DFT results

| Formula | Symmetry | Case | Theory | Remark | Result |
|---|---|---|---|---|---|
| AsSe | P-3m1 | (0001) surface, ending in Se over As, Se, As, Se and As | r2SCAN+rVV10 | - | outer atoms move out from slab middle (Se) 0.00 Å |
| AgCuGa2Se4 | I-4 | (101) surface, ending in Ag over Se and Cu, from the bulk band edges | DFT (r2SCAN) | - | ionization energy 5.1 eV |
| TmCr4Al8 | I4/mmm | (100) surface, ending in Al over Al and 4 Cr and, on the other side, ending in TmAl4 over Al | DFT (r2SCAN) | - | mean surface energy 1.51 J/m²; mean tensile surface stress averaged over directions 0.9 N/m |
| calcium platinum oxide (Ca2Pt3O8) | R-3m, #166 | chlorine replacing oxygen, direct coordinates 0 0 0.1, Wyckoff symbol 6c | r2SCAN with HSE06 band edges | further charges may be stable | zero phonon line (hole capture at charge -1) 1.78 eV; relaxation energy (hole capture at charge -1) 0.77 eV; mean phonon energy (hole capture at charge -1) 19 meV; lower bound on the Huang Rhys factor (hole capture at charge -1) 39.8; classical barrier to nonradiative capture (hole capture at charge -1) 0.33 eV; emission peak if radiative (hole capture at charge -1) 1.01 eV |